α-cristobalite SiO2(101) with 4.9 NH2 per nm², band of the wag of CH2 bonded to C and N (mixed with the umbrella of CH3 bonded to C; 3 modes per cell) at the reacting site after the step N-H* + Hf(NEtMe)4 → N-Hf(NEtMe)3* + HNEtMe, 1.6 nm² cell / rev-vdW-DF2 (remark: not checked against measurements; one of several forms of this termination; the product may have lower forms) / IR intensity per cell from the dynamic dipole normal to the surface 3.1 km/mol
otherwise H-terminated Si(001)-2×1, band of the symmetric B-Cl stretch of Cl bonded to B (mixed with the motion of the slab's own bonds; Si-B stretch of B bonded to two Cl and Si; one mode per cell) at the reacting site after the step BCl3(g) → BCl2* + Cl* (at the two atoms of one dimer (bare Si and bare Si)), cell covering 2.4 square nanometres / PBEsol (remark: not checked against measurements; the product may have lower forms; rough, from few k-points) / sum of the two in-plane components of the infrared intensity per cell 1.4 km/mol